Computed values

* antimony phosphate (space group P21/m, monoclinic), S substitutional on O (SO), site 2e at 0.39 0.25 0.55: r2SCAN+rVV10 with HSE06 band edges (remark: further charges may be stable) zero-phonon line for electron capture in charge state +1 4.38 eV, structural relaxation energy after a defect of charge +1 captures an electron 1.05 eV, average phonon energy ⟨ħω⟩ for electron trapping at a defect of charge +1 57 meV, lower bound on the Huang–Rhys factor S for electron capture in charge state +1 18.4, classical nonradiative multiphonon (NMP) barrier for electron capture in charge state +1 2.63 eV, free-to-bound emission peak (radiative electron capture, initial q = +1) 3.33 eV
* Ga3AlO6 (space group P-1), Mg on Al's site: r2SCAN with HSE06 band edges (remark: further charges may be stable) zero-phonon line for electron capture in charge state 0 3.35 eV, structural relaxation energy after a defect of charge 0 captures an electron 1.13 eV, average phonon energy ⟨ħω⟩ for electron trapping at a defect of charge 0 60 meV, lower bound on the Huang–Rhys factor S for electron capture in charge state 0 18.9, classical nonradiative multiphonon (NMP) barrier for electron capture in charge state 0 1.08 eV, free-to-bound emission peak (radiative electron capture, initial q = 0) 2.21 eV
* SrLaAgSe2S (space group Cmcm, orthorhombic), N substitutional on Se (NSe): r2SCAN+rVV10 with HSE06 band edges (remark: further charges may be stable) zero-phonon line for electron capture in charge state 0 1.72 eV, structural relaxation energy after a defect of charge 0 captures an electron 0.52 eV, average phonon energy ⟨ħω⟩ for electron trapping at a defect of charge 0 26 meV, classical nonradiative multiphonon (NMP) barrier for electron capture in charge state 0 0.68 eV, free-to-bound emission peak (radiative electron capture, initial q = 0) 1.20 eV, free-to-bound emission linewidth at room temperature (electron capture in charge state 0) 0.40 eV
* bismuth disulfide (space group C2/m, monoclinic), vacant S site (VS), site 4i at 0.42 0 0.47: r2SCAN+rVV10 with HSE06 band edges zero-phonon line for hole capture in charge state -2 1.02 eV, Franck–Condon shift for hole capture at charge -2 0.51 eV, mean phonon energy E_ph for capture of a hole by the -2 charge state 13 meV, Huang–Rhys factor (lower bound) for hole capture in the -2 charge state 38.5, ΔE_b (classical, nonradiative hole capture, q = -2) 0.13 eV, emission peak energy for radiative hole capture in charge state -2 0.51 eV